Computed values

crystal; space group; case; method; remark; interaction energy of the pair (negative for attraction) [eV]
Sr₆Ga₉Al₁₃Zn₂; P1; dopants on nearby sites; HISS; doubtful: it includes the strain energy of another functional's geometry; -0.046
Sc₄In₂Al₂ON₇; Cm; pair in the middle configuration; PET-OMat-S (machine-learned potential); -; 0.554
Ti2TaNbAl10Hg2; Pmm2; close pair; hybrid DFT (HSE06); doubtful: it includes the strain energy of another functional's geometry; -0.749
Cd₄GaP₇; P1; pair in the middle configuration; HISS; doubtful: it includes the strain energy of another functional's geometry; -0.220
Nb₈FeS₉; R3m; distant dopant pair; DFT (PBEsol); doubtful: the cells may be in different spin or electronic states, so their differences needn't come from the stated change; 0.494
Ru₂Zn₁₁In; Pmma; pair in the middle configuration; r2SCAN+D3(BJ)-ATM+SOC; doubtful: it includes the strain energy of another functional's geometry; -0.101
Ca₉Ag₁₈Cd₂Ga₁₆; C2/m; distant dopant pair; WC; doubtful: it includes the strain energy of another functional's geometry; -0.021
Ag4Cu4Ti2SeS7; C2; close pair; DFT (PBEsol); -; -0.004
ScAg₃As₂O₇N; P1; pair in the middle configuration; DFT (PBEsol); doubtful: the reference from which the result counts may be unsound; -1.130
Fe₁₁Ni₂Co₂Pt; P4/mmm; pair in the middle configuration; hybrid DFT (HSE06); doubtful: it includes the strain energy of another functional's geometry; 0.460
Cd₂₅Fe₂S₂₇; I4mm; pair in the middle configuration; DFT (r2SCAN); doubtful: the reference from which the result counts may be unsound; -0.173
Sc₄ZnPt₇; P1; dopants on nearby sites; DFT (PBEsol); doubtful; 0.475
In8P2SnAs5; P2; close pair; DFT (PBEsol); doubtful; -0.274